First-principles data

At the DFT-r2SCAN level, the point defect Fe_i in Ge (uncharged, 2 unpaired e⁻) (remark: sensitive to a small gap between the defect's levels) shows a Fe self-force constant (same in all directions) of 3.1 eV/Å².
At the DFT-PBEsol level, the point defect Fe_C in 3C-SiC in F-43m, cubic (q = +3, 3 unpaired spins, Fe relaxed into an interstitial-vacancy-like geometry) (remark: from a small supercell, whose images affect the defect strongly) shows a minimum principal value of the onsite force-constant tensor Φ_ii of the iron atom of 16.2 eV/Å², an on-site force constant of Fe along the intermediate principal axis of 22.0 eV/Å² and an on-site force constant of Fe along the stiffest direction of 22.0 eV/Å².